Simulation summary

[r2SCAN meta-GGA] tetragonal MoSi₂(110) ∥ Ti(0001) coincidence interface with Cu on an Si site, solute on the most compressed Si site, 1 solute per 0.71 nm², 4:9 surface-cell match, 0.1° rotation, Ti strained 2.8% and 2.5% (remark: not checked against measurements; an idealized interface, with no sites tried inside the Ti; a lower structure may exist; a lower, rearranged form isn't counted): solute segregation energy, referenced to a substitutional site in bulk MoSi₂ (negative values favour segregation) = 0.18 eV